Compound, Symmetry, Case, Method, Remark, ¹¹⁵In HFC tensor principal value closest to zero [MHz], Intermediate-magnitude principal value of the ¹¹⁵In hyperfine tensor [MHz], A(¹¹⁵In) principal value (largest in magnitude) [MHz]
bixbyite In2O3, -, "point defect Al_In, charge +1, spin 1/2, on the In site with 6 O at a mean 2.19 Å, about C2 symmetry, nucleus: In with 6 O at 2.17 to 2.25 Å, 4.84 Å from the atom with the most spin, mean of 2 alike", HSE06, the isotropic part lacks core polarization, -7.06, -7.81, -7.90
InGaZnO4 (indium gallium zinc oxide), P2/m, "(W_In + V_In) complex, Ga and Zn ordered in rows, charge +1, spin 1/2, on the In site with 6 O at a mean 2.19 Å and the In site with 6 O at a mean 2.19 Å, about C1 symmetry, nucleus: In with 6 O at 2.14 to 2.22 Å, 5.06 Å from the atom with the most spin", HSE06, the isotropic part lacks core polarization, -4.94, -5.67, -5.85
cubic InP, F-43m, "(V_In + V_P) complex, charge +1, spin 1/2, about Cs symmetry, nucleus: In with 4 P at 2.52 to 2.62 Å, 6.36 Å from the atom with the most spin, mean of 2 alike", HSE06, the isotropic part lacks core polarization, 30.9, 31.3, 43.0